First-principles data

LDA gives Ge substituting for Se in Cu2ZnSnSe4 in I-42m (1 in 16) (remark: doubtful: it includes the strain energy of another functional's geometry) an energy of substitution of 1.87 eV. SevenNet-l3i5+D3(BJ) (machine-learned potential) gives Sb_Se (site 2 of 3) in InGa₃TeSe₃ in P3m1 (1 in 12) an energy of substitution of 1.25 eV.